According to DFT (r2SCAN), the orthorhombic Mo6Ag (0 1 0) surface (Fmmm) (10.9-Å-thick slab) has a mean distance to the closest neighbouring atom of 2.640 Å, a separation of the film's two opposite outermost atomic planes of 9.137 Å and a shortest interatomic distance of 2.526 Å. At the hybrid DFT (HSE06) level, the Nb_Hf defect in orthorhombic SrPbHf2O6 (Amm2) (on 1 of 6 sublattice sites) shows a calculated largest energy gap near the Fermi level of 2.647 eV, a calculated gap between the highest occupied and lowest unoccupied levels of 1.735 eV, a total spin magnetic moment of the cell of 1 Bohr magnetons and a largest atomic spin magnetic moment of 0.480 Bohr magnetons. According to DFT (LDA), tetragonal YScAl2 (P4/mmm) (remark: doubtful: it includes the strain energy of another functional's geometry) has a mixing energy relative to YAl and ScAl in the Pm-3m structure of 37.48 meV atom⁻¹. At the DFT (r2SCAN) level, monoclinic ordered ZnS0.375Te0.625 (Pm) shows a lattice parameter along the a axis of 9.846 Å, a lattice constant b of 4.134 Å and a c-axis lattice parameter of 9.856 Å.